formula & space group & system & theory & remark & principal ⁶⁹Ga hyperfine value (smallest in size) [MHz] & principal ⁶⁹Ga hyperfine value (middle in size) [MHz] & principal ⁶⁹Ga hyperfine value (largest in size) [MHz] \\
\hline
HZO & Pc, #7 & complex of a gallium substitutional on hafnium and a tungsten substitutional on hafnium, polar orthorhombic phase, Hf and Zr in alternate (001) planes, charge 0, spin 1/2, about C1 symmetry, nucleus: Ga with 6 O at 1.93 to 2.25 Å, part of the defect, 3.71 Å from the atom with the most spin & hybrid DFT (HSE06) & the isotropic part lacks core polarization & -0.12 & -1.04 & -1.12 \\